First-principles data

Task: estimate the GGA-PBEsol result for the (001) facet of silver metaborate (AgBO2) in C2/c (7.6 Å thick).
Answer: CBM depth below vacuum 4.21 eV

Q: What does r2SCAN+D3(BJ)-ATM give for the (100) surface of K2CaBr4 in C2/m (6.1 Å film)?
A: The CBM depth below vacuum is 1.26 eV.